Simulation summary

r2SCAN predicts that a Zn atom (neighbours O at 1.91, 1.97, 2.07 and 2.11 Å; nearest metal Ga at 2.85 Å; 5.99 Å from the defect) at an O vacancy (charge +1; the missing O was bonded to 2 Ga and 1 Zn; nearest metals Ga at 1.1 Å, Zn at 2.1 Å, Ga at 2.8 Å, Ga at 3.0 Å and Ga at 3.2 Å) in amorphous InGaZnO4 (a-InGaZnO4) (remark: a learned potential made the glass; this form is never the stable one in HSE06) has a s-channel spin population in the atom's projector augmented-wave sphere of -0.003 electrons, a p-projected spin density integrated over the atomic PAW sphere of 0.002 electrons and an on-site d spin population (PAW sphere) of 0.014 electrons.